Simulation summary

MACE-MPA-0 (machine-learned potential) run on moissanite-6H (SiC), initial structure: P63mc finished: formation energy = -0.28 eV per atom; vs expt.: formation enthalpy -63.5 kJ/mol (6H)
LDA run on hexagonal AgCuAl₂ (P-6m2), ε_biax = +2% in the (10-10) plane finished: density of states within about 0.2 eV of the Fermi level = 0.257 states/eV per atom
GW (G0W0@PBE) run on rhombohedral GaAlAsSb (R3m), ε_biax = +1.6% in the (0001) plane finished: calculated smallest direct gap = 0.806 eV
PBEsol run on tetragonal CoNiSi₄ (P4/mmm), (001) biaxial strain, ε∥ = -4.5%, ε⊥ = 0 finished: mean distance to the nearest neighbour = 2.232 Å, shortest distance from Co to its first shell of neighbours = 2.228 Å, longest distance from Co to its first shell of neighbours = 2.228 Å